NiFe<sub>2</sub>Te<sub>2</sub>, Ga on the Fe site (GaFe) in a sheet, 1 out of 8
functional: r2SCAN
remark: doubtful
ΔE<sub>sub</sub>: 0.31 eV

AlGa<sub>2</sub>CuSr (I-4m2), Ni on the Cu site (NiCu), 1 out of 5
functional: r2SCAN
ΔE<sub>sub</sub>: -0.04 eV

K3BiAs6Se12 (P-3), neutral H interstitial, 44-atom cell
functional: HISS
calculated widest band gap in the vicinity of the Fermi level: 1.017 eV
calculated E<sub>gap</sub> (HOMO-LUMO): 0.969 eV
net μ<sub>spin</sub> per cell: 1 μB
maximum local spin moment: 0.265 μB

ordered BaS<sub>0.25</sub>Se<sub>0.75</sub> (R-3m)
functional: r2SCAN+D4
average electron effective mass: 0.42 m₀

Sc4FeCo3 (I4/mmm), (100) surface, 4.3 Å film
functional: PBEsol+SOC
net magnetic moment μ: 0.34 μB/atom

PdCaSeO<sub>6</sub> (11-20) (P312), 7.5 Å thick layer
functional: MACE-MPA-0 (machine-learned potential)
surface energy σ: 0.99 J/m2

NbHf<sub>2</sub>B<sub>6</sub> (P6/mmm)
functional: BLYP
E<sub>f</sub>: -0.78 eV/atom

AgPd<sub>4</sub>Sr (F-43m), Zr on the Sr site (ZrSr), 1 out of 4
functional: PBEsol
average DOS within approximately ±0.4 eV of the Fermi level: 0.638 states/eV per atom

Ti<sub>2</sub>Al<sub>2</sub>BaO<sub>8</sub> (P-3), Zn on the Al site (ZnAl), 1 out of 4
functional: HLE16
net μ<sub>spin</sub> per cell: 1.002 μB
maximum local spin moment: 0.235 μB

wolframite-type GaTaO4 (P2/c), Na substituting for Ga, 1 in 4
functional: PBEsol
net μ<sub>spin</sub> per cell: 2 μB
maximum local spin moment: 0.245 μB

SnCd<sub>4</sub>Se<sub>5</sub> (100) (I4/mmm), 8.1 Å thick layer
functional: HISS
remark: doubtful: this k-mesh is coarse for a metal
ionisation energy: 5.82 eV

PtRu<sub>2</sub>Ti<sub>3</sub> (101) (P4/mmm), 8.8 Å thick layer
functional: r2SCAN+rVV10+SOC
average DOS within approximately ±0.2 eV of the Fermi level: 0.665 states/eV per atom